Compound & Symmetry & Case & Functional & Remark & Surface energy σ [J/m²] \\
\hline
TiNi$_{4}$ & I4/m, no. 87 & (1 1 0) surface plane, 15.9 Å thin film & r2SCAN+rVV10 & - & 3.00 \\
In$_{2}$BiTe & Cmcm, no. 63 & (0 0 1) surface plane, 6.1 Å thin film & WC & doubtful: it includes the strain energy of another functional's geometry & 0.24 \\
MgLaPdAg & R3m, no. 160 & (11$\bar{2}$0) surface plane, 7.0 Å thin film & PBEsol & - & 1.00 \\
Ca$_{2}$Zn$_{3}$Ge & Pmc2$_{1}$, no. 26 & (1 1 0) surface plane, 7.6 Å thin film & HSE06 & doubtful: it includes the strain energy of another functional's geometry & 1.10 \\
ScZr$_{5}$Rh$_{6}$ & Cmmm, no. 65 & (0 1 0) surface plane, 20.7 Å thin film & r2SCAN+SOC & doubtful: it includes the strain energy of another functional's geometry & 1.52 \\
In$_{2}$GaPSb$_{2}$ & I$\bar{4}$m2, no. 119 & (1 0 0) surface plane, 10.9 Å thin film & HSE06 & doubtful: it includes the strain energy of another functional's geometry & 0.50 \\
NbSn$_{2}$ & I4/mmm, no. 139 & (0 0 1) surface plane, 9.3 Å thin film & PET-OMat-S (machine-learned potential) & - & 0.82 \\
FeCu8 & I4/mmm & (001) surface, 3.5 Å film & MACE-MPA-0 (machine-learned potential) & not the ground state & 1.45 \\